First-principles data

[TM] orthorhombic HfNbPd4 in Pmmm, same cell size and shape as TaNbPd4: computed bandgap energy = 0.00 eV
[PBEsol] monoclinic KNaNb2O6 in Pm: computed bandgap energy = 1.94 eV
[HSE06] orthorhombic HgMg3S2Se2 in Pmm2: computed bandgap energy = 2.33 eV
[LDA] tetragonal In4PAsBi2 in P-42m: computed bandgap energy = 0.00 eV
[optB86b-vdW] tetragonal MnPb2 in I4/mcm, strained +1.5% in shear between [110] and [001]: computed bandgap energy = 0.00 eV
[WC] zinc-blende CdTe in F-43m, +2.25% shear strain between [110] and [001]: computed bandgap energy = 0.47 eV; vs expt.: unstrained CdTe (F-43m): band gap 1.44 eV (298 K)
[r²SCAN] monoclinic Pb2Sn2Se2TeS in Cm: computed bandgap energy = 0.48 eV
[PBEsol] monoclinic Cs2KRbPt2C4 in Cm, -2% (010) biaxial strain: computed bandgap energy = 1.01 eV
[PBE0] GeSiN2O in Cm, +1.5% biaxial strain in the (001) plane: computed bandgap energy = 5.93 eV
[HSE06+D3] triclinic C2BrNO in P-1, at 4.5 GPa: computed bandgap energy = 3.68 eV
[PBEsol] tetragonal Y6Mg2AlIn3 in I4mm, same cell size and shape as Y6Zn2AlIn3: computed bandgap energy = 0.00 eV
[PBEsol+DMFT] trigonal Rb2AgRhH6 in P-3m1, -1.5% (0001) biaxial strain: computed bandgap energy = 2.26 eV
[HSEsol] hexagonal Ti3Ir2Ga3 in P-62m, same cell size and shape as Ti3Co2Ga3: computed bandgap energy = 0.00 eV
[HSE06] rhombohedral Be3Zn2SeTe4 in R3m, -2.25% axial strain in the [11-20] direction: computed bandgap energy = 2.07 eV
[HSE06] trigonal In5GaSb6 in P31m: computed bandgap energy = 0.27 eV
[LDA] Bi2S2Se in R-3m: computed bandgap energy = 0.79 eV
[PBEsol] monoclinic Mn2Fe2PdCo in P2/m (remark: doubtful): computed bandgap energy = 0.00 eV
[LDA] hexagonal WRu3Co2 in P-6m2: computed bandgap energy = 0.00 eV
[SOGGA] monoclinic Ni4CuAgAl6 in C2/m: computed bandgap energy = 0.00 eV
[HSE06] Pb3CdSe4 in C2/m: computed bandgap energy = 1.21 eV
[HSE06] tetragonal ordered Sr0.5Ca0.5F2 in P4/mmm: computed bandgap energy = 9.06 eV
[LAK] NbWVC3 in Amm2: computed bandgap energy = 0.00 eV
[N12-SX] triclinic Hg2InAlI4 in P1, +1.5% (001) biaxial strain: computed bandgap energy = 2.07 eV
[DD-r2SCANH] trigonal CsNaSeF6 in P312, +1% (0001) biaxial strain: computed bandgap energy = 8.59 eV